Calculated properties

indium phosphide (InP), P–H defect pair (P_In–H_i), charge +1, C3v symmetry, local vibrational mode: the 9th highest of 9 found about its light atoms, 2-fold degenerate, in a phonon gap
functional: DFT-r2SCAN
remark: further local modes may be missing
normalised kinetic energy distribution (KED) weight of the In atom contributing 3rd most to the mode out of 4 nearby: 0.04
fraction of the mode's kinetic energy on a nearby In atom (4th largest contribution among 4 such atoms): 0.04